DFT results

With r²SCAN+rVV10, we obtain for the PbSn2Se2Te (11-20) surface (P3m1, #156) (t_film = 8.6 Å) (remark: doubtful: it includes the strain energy of another functional's geometry) an E_surf of 0.36 J m-2. With PBEsol, we obtain for the (010) surface of ZnGePAs (Cc) (7.8 Å film) an E_surf of 0.77 J m-2. Calculations on the Ta11Nb (010) surface (Cmmm, #65) (t_film = 13.9 Å) with SevenNet-l3i5 (machine-learned potential) yield an E_surf of 1.89 J m-2. Calculations on the Co2PtNi4 (010) surface (Imm2, #44) (t_film = 7.0 Å) with EAM (force field) yield an E_surf of 2.14 J m-2. Calculations on the Ca3Hf2TaN6 (100) surface (C2/m, #12) (t_film = 13.9 Å) with HSE06 (remark: doubtful: it includes the strain energy of another functional's geometry) yield an E_surf of 1.08 J m-2. Calculations on the IrAsTe (010) surface (Pca21, #29) (t_film = 12.3 Å) with r²SCAN+D3(BJ) yield an E_surf of 1.23 J m-2. Calculations on the IrPd5 (11-20) surface (P-6m2, #187) (t_film = 4.1 Å) with HSE06 (remark: doubtful: it includes the strain energy of another functional's geometry) yield an E_surf of 1.63 J m-2. Calculations on the NiAl2 (100) surface (C2/m, #12) (t_film = 19.3 Å) with MACE-MPA-0 (machine-learned potential) yield an E_surf of 1.05 J m-2. With LDA, we obtain for the (110) surface of Ti3Ir2Pd (P4/mmm) (8.1 Å film) (remark: doubtful: it includes the strain energy of another functional's geometry) an E_surf of 2.62 J m-2. With PET-OMat-S (machine-learned potential), we obtain for the MgSc2Au2 (100) surface (P4/mbm, #127) (t_film = 11.5 Å) an E_surf of 1.33 J m-2. With PET-OMAD-S (machine-learned potential), we obtain for the Sc2Ag2C (10-11) surface (R-3m, #166) (t_film = 11.2 Å) (remark: doubtful: the cells may differ in a second way, such as a distortion that only some of them made, so their differences needn't come from the stated change) an E_surf of 0.88 J m-2. Calculations on the (10-10) surface of NiCuAl4 (P-3m1) (9.8 Å film) with rev-vdW-DF2 (remark: doubtful: it includes the strain energy of another functional's geometry) yield an E_surf of 1.26 J m-2. With r2SCAN, we obtain for the Pb3SnSe4 (010) surface (C2/m, #12) (t_film = 10.7 Å) an E_surf of 0.45 J m-2. Calculations on the PdAg8 (110) surface (I4/mmm, #139) (t_film = 12.1 Å) with r2SCAN yield an E_surf of 1.01 J m-2. With r2SCAN, we obtain for the YHf4Co5 (101) surface (P4/mmm, #123) (t_film = 9.2 Å) an E_surf of 2.37 J m-2. With LDA, we obtain for the NpPd2Si2 (100) surface (I4/mmm, #139) (t_film = 4.0 Å) (remark: not the ground state) an E_surf of 1.88 J m-2. Calculations on the MgZn2S2Se (100) surface (Imm2, #44) (t_film = 3.9 Å) with rev-vdW-DF2 (remark: doubtful: it includes the strain energy of another functional's geometry) yield an E_surf of 0.48 J m-2. With PBEsol, we obtain for the Ru2CoAl3 (101) surface (P4/mmm, #123) (t_film = 13.9 Å) an E_surf of 2.81 J m-2. Calculations on the Zr2ZnN (001) surface (Cmcm, #63) (t_film = 4.4 Å) with r2SCAN yield an E_surf of 1.67 J m-2. With EAM (force field), we obtain for the (11-20) surface of Ni2CuAl2 (R3m) (9.3 Å film) an E_surf of 1.46 J m-2. Calculations on the AuCd-type MoPt (110) surface (t_film = 8.1 Å) with HSEsol (remark: doubtful: it includes the strain energy of another functional's geometry) yield an E_surf of 3.32 J m-2. With HSEsol, we obtain for the (001) surface of Zr3CoSi2 (Pnma) (10.3 Å film) (remark: doubtful: it includes the strain energy of another functional's geometry) an E_surf of 2.09 J m-2. With r2SCAN, we obtain for the YMnSiN (100) surface (P4/nmm, #129) (t_film = 3.6 Å) (remark: doubtful: it includes the strain energy of another functional's geometry) an E_surf of 1.87 J m-2. With PBEsol, we obtain for the NiZnAs (001) surface (P4/nmm, #129) (t_film = 16.6 Å) an E_surf of 1.00 J m-2. With HSE06, we obtain for the Ti4CrN5 (001) surface (I4/mmm, #139) (t_film = 10.4 Å) (remark: not the ground state; doubtful: it includes the strain energy of another functional's geometry) an E_surf of 1.63 J m-2. With EAM (force field), we obtain for the (100) surface of Pt4CuAl3 (Fmmm) (5.9 Å film) an E_surf of 1.86 J m-2. With HSE06, we obtain for the Ni5Ge (100) surface (Cmmm, #65) (t_film = 3.5 Å) (remark: doubtful: it includes the strain energy of another functional's geometry) an E_surf of 1.58 J m-2. Calculations on the (110) surface of ScRu2Bi (Fm-3m) (6.8 Å film) with HSE12s+SOC (remark: doubtful: it includes the strain energy of another functional's geometry) yield an E_surf of 1.77 J m-2. With r2SCAN, we obtain for the (010) surface of Ca3Zn2As4 (C2/m) (8.2 Å film) an E_surf of 0.89 J m-2. With WC, we obtain for the Cs2SCl4Br2 (101) surface (I4/mmm, #139) (t_film = 11.9 Å) (remark: doubtful: it includes the strain energy of another functional's geometry) an E_surf of 0.06 J m-2. With PET-OMat-S (machine-learned potential), we obtain for the LuAlO3 (001) surface (Pnma, #62) (t_film = 7.6 Å) an E_surf of 1.61 J m-2. With PET-OMat-S (machine-learned potential), we obtain for the NpPt (010) surface (Cmcm, #63) (t_film = 20.6 Å) an E_surf of 0.86 J m-2.